Simulation summary

compound  space group  case  theory  remark  A_iso(⁶⁹Ga) [MHz]  dipolar hyperfine coupling T(⁶⁹Ga) (A∥ = A_iso + 2T) [MHz]
wurtzite gallium(III) nitride  -  substitutional Ag on the Ga site (AgGa), charge 0, spin 1, about Cs symmetry, nucleus: Ga with 4 N at 1.94 to 1.95 Å, 1.94 Å from the atom with the most spin, mean of 2 alike, the higher in axial coupling's size of 2 such  DFT-HSE06  the isotropic part lacks core polarization  -30.0  0.94
beta-Ga2O3  C2/m  Re on Ga's site, charge +3, spin 1/2, on the Ga site with 6 O at a mean 2.00 Å, about Cs symmetry, nucleus: Ga with 6 O at 1.89 to 2.16 Å, 3.17 Å from the atom with the most spin, mean of 2 alike  r2SCAN on HSE06 geometries  the isotropic part lacks core polarization; in a test radical the isotropic part was over 25% off the all-electron value  137  4.49